Calculated properties

isolated Cr adatom on Au(111) at an A step (square microfacet) | transition-state theory on r²SCAN+rVV10 (remark: this method missed its lab check on barriers; only a scale, as the barrier is under 3 kT) | rate per path of hopping on the terrace (25 °C) 7.3e+10 s⁻¹ | rate per path of hopping on the terrace (100 °C) 1.3e+11 s⁻¹ | rate per path of hopping on the terrace (250 °C) 2.4e+11 s⁻¹ | rate per path of hopping on the terrace (400 °C) 3.5e+11 s⁻¹